Simulation summary

We ran ωB97X-D3(BJ) on gaseous TaCl5(NCMe)⁺ (doublet, cation of: (acetonitrile)pentachlorotantalum) and found that its max. Hirshfeld spin on any one Cl atom is 0.50 and its Hirshfeld spin population on the acetonitrile ligand is 0.00. When the gas-phase reaction Si(CH3)3(OCH3) + cyclo[NHSiH2NHSiH2] → Si(CH3)3(NHSiH2NHSiH2OCH3) (second reactant: a molecular model of a silazane ring of two Si; surface modeled: silicon nitride) is calculated with PBE0-D3(BJ)//ωB97X-D3(BJ) (remark: not checked against measurements; a structure keeps a stray imaginary mode), the 298 K reaction enthalpy is -107.2 kJ mol⁻¹. When a rhodium dopant on an aluminum site (Rh(Al)) in cubic AlAs is calculated with DD-RSH-CAM (remark: a charge may not be stable), the lowest stable charge state q is -2 e. When an adlayer of CN on the Si-terminated (111) surface of CoSi₂ (lateral cell area: 1.12 nm²) is calculated with rev-vdW-DF2, the work function at an adsorbate density of 0.9 nm⁻² is 5.11 eV, the average Bader charge per adsorbate at a coverage of 0.9 nm⁻² is -1.33 e, the work function at an adsorbate density of 3.6 nm⁻² is 5.83 eV, the average Bader charge per adsorbate at a coverage of 3.6 nm⁻² is -0.93 e, the work function at an adsorbate density of 5.4 nm⁻² is 6.07 eV and the average Bader charge per adsorbate at a coverage of 5.4 nm⁻² is -0.92 e. When the aqueous cleavage of the Si-O bond of Si(OH)3-OAl(OH)3⁻ (a cluster model of a silicate of Al) by HF (microsolvated by 3 extra waters, 1 mol/L etchant, associative route) is calculated with ωB97M-V/C-PCM//B3LYP-D4 (remark: this method missed its lab check; the metal has fewer neighbors than in many solids, so may react far more easily than its film; the metal may hold too few waters; forms with a further bridge, which can be much lower, were left out), the activation free energy at 25 °C (largest rise from the reactants or any earlier minimum) is 66.3 kJ mol⁻¹ and the lg(k/s⁻¹) per bond from Eyring theory at 25 °C and c(etchant) = 1 mol/L is 1.2. We ran DD-PBE0 on HSE06 geometries on a fluorine dopant on an oxygen site (F(O)) in rutile (TiO₂) (charge 0, spin 1/2, about Cs symmetry, nucleus: Ti with 5 O at 1.98 to 2.04 Å and 1 F at 2.08 Å, with the most spin) (remark: not checked against measurements) and found that its quadrupole coupling constant eQV_zz/h for titanium-47 is 17.4 MHz. We ran r2SCAN+rVV10//rev-vdW-DF2 on the reaction SiI* + H* → HI* + Si* on Ru/Si-terminated CsCl-type RuSi(110) (remark: not checked against measurements) and found that its reaction energy with each species adsorbed separately is 1.33 eV. We ran r2SCAN on a Ga atom (bonded to 4 O; 3.82 Å from the defect) at an O vacancy (charge +2; the missing O was bonded to 3 In and 1 Zn; nearest metals Zn at 1.7 Å, In at 2.2 Å, In at 2.3 Å, Ga at 3.1 Å and Ga at 3.3 Å) in amorphous InGaZnO4 (remark: not checked against measurements; a learned potential made the glass; includes a lasting rearrangement of the glass; without the cell's charged background, about 0.2 eV higher per unit of positive charge; with the core hole its sign may differ) and found that its ΔEB(Ga 1s, initial state) with respect to the pristine-film Ga average is 0.16 eV and its initial-state contribution to the Ga 1s binding energy shift, referenced to the same atom with no defect present is -0.22 eV. When Al on S's site in free-standing monolayer 2H-WS2 is calculated with rev-vdW-DF2 (remark: a lower bound, as the guest's own compounds aren't counted; not checked against measurements), the E^f(q = 0) at the W-rich limit, Al chemical potential set by bulk fcc Al is 2.83 eV and the E^f(q = 0) at the S-rich limit, Al chemical potential set by bulk fcc Al is 4.08 eV. When a nitrogen dopant on an oxygen site (N(O)) in HfSiO₄ [I4₁/amd, no. 141] (charge 0, spin 1/2, about Cs symmetry, nucleus: O with 1 Si at 1.63 Å and 2 Hf at 2.11 to 2.28 Å, 2.82 Å from the atom with the most spin, mean of 2 alike) is calculated with HSE06 (remark: the sign means little, as η is near 1), the nuclear quadrupole coupling constant of ¹⁷O is 2.75 MHz and the EFG asymmetry parameter η is 0.99. When the gas-phase reaction Mo2O2Cl8 → 2 MoOCl4 is calculated with ωB97M-V//PBE0-D3(BJ) (remark: not checked against measurements), the ΔH_diss(298 K) is 39.5 kJ mol⁻¹. When an N atom (in C11H24N3Zr; bonded to 2 C and Zr; N-C 1.44 Å, N-Zr 2.08 Å) of reacted ZrCp(NMe2)3 (turned into C11H24N3Zr (with H from the slab, on O)) on amorphous SiO₂ with 4.1 OH groups/nm² (at a coverage of 0.69/nm²) is calculated with HSE06 ΔSCF on r2SCAN+rVV10 geometries (remark: not checked against measurements; one small patch, and a learned potential made the glass; the surface is metastable, as it has a lower form; other products may be lower), the XPS chemical shift of N 1s relative to nitrogen bonded to 2 C and Zr in gaseous cyclopentadienyl tris(dimethylamino)zirconium is -0.56 eV. We ran r2SCAN on O interstitial near the amorphous Al₂O₃/amorphous InGaZn₄O₇ interface (0.3 Å into the amorphous Al2O3 from interface 2, bonded to 1 Al + 1 O at charge 0, bonded to 2 Al + 1 Ga at charge -2) (remark: one site in one model; shallow levels aren't counted) and found that its equilibrium trap charge state with EF at Ev of a-InGaZn₄O₇ is 0.00 e and its equilibrium charge state at EF = EC in a-InGaZn₄O₇ is -2 e. We ran ωB97M-V/C-PCM//B3LYP-D4 on the aqueous cleavage of the Si-Cl bond of Si(OSiH3)3-Cl (a cluster model of SiO2 with leftover Cl) by HF (with 3 extra water molecules treated explicitly, 1 mol L⁻¹ etchant, direct pathway involving no adduct) (remark: this method missed its lab check) and found that its activation free energy at 25 °C (largest rise from the reactants or any earlier minimum) is 63.0 kJ mol⁻¹ and its lg(k/s⁻¹) per bond from Eyring theory at 25 °C and c(etchant) = 1 mol/L is 1.8. We ran PBEsol on HSE06 geometries on the complex formed by a lanthanum dopant on a hafnium site and hydrogen at an interstitial site (La(Hf)–Hᵢ) in m-HfO₂ (charge -1, spin 1/2, about C1 symmetry, nucleus: Hf with 7 O at 2.04 to 2.24 Å, 5.64 Å from the atom with the most spin) (remark: this charge is never the stable one) and found that its spin-up minus spin-down electron count in the atom's Voronoi cell is 0.012 electrons. We ran r2SCAN with HSE06 band edges on interstitial Ni in monoclinic ZrO2 [P21/c] (remark: a lower state may be missing; less sure for a partly filled d or f shell; the host's gap may be too narrow) and found that its (3+/2+) charge transition level above the VBM is 0.79 eV, its (3+/2+) charge transition level below the CBM is 4.42 eV, its (2+/+) charge transition level above the VBM is 2.80 eV, its (2+/+) charge transition level below the CBM is 2.41 eV, its (+/0) charge transition level above the VBM is 3.83 eV and its (+/0) charge transition level below the CBM is 1.38 eV.